DFT results

Task: estimate the harmonic transition-state theory on optB88-vdW//rev-vdW-DF2 result for the reaction TiCl4* + H* → TiCl3* + HCl* on Al-terminated γ-TiAl(110) precovered with 8.8 H per nm² (supercell area of 1.37 nm²) (remark: the same calculation in rev-vdW-DF2 missed its lab check on clean surfaces' barriers; the barrier may be too high, as the path starts above the reactants' lowest state; the layer rearranges into a higher form than its reference, and a lower one may exist; only an estimate, as no saddle converged; may be too fast, as any rise to the separated fragments isn't counted).
Answer: log10 k_fwd (s⁻¹ per site, unit coverages) at 200 °C -13.0, log10 k_fwd (s⁻¹ per site, unit coverages) at 300 °C -8.3 and log10 k_fwd (s⁻¹ per site, unit coverages) at 400 °C -4.9

Q: What does harmonic transition-state theory on r2SCAN+rVV10//rev-vdW-DF2 give for the reaction Al(CH3CH(CH2)CH3)3* → Al(CH3CH(CH2)CH3)2* + CH3CH(CH2)CH3* on Al/Ni-terminated NiAl(110) precovered with 3.0 (EtCp) per nm² (supercell area of 1.64 nm²) (remark: the same calculation in rev-vdW-DF2 missed its lab check on clean surfaces' barriers; only an estimate, as no saddle converged; may be too fast, as any rise to the separated fragments isn't counted)?
A: The base-10 logarithm of the forward reaction rate constant in s⁻¹ at 200 °C is -21.4, the base-10 logarithm of the forward reaction rate constant in s⁻¹ at 300 °C is -15.7, the base-10 logarithm of the forward reaction rate constant in s⁻¹ at 400 °C is -11.7 and the log10 of the unblocked reaction probability per gas-surface encounter at 300 °C (no blocking by the layer) is -26.4.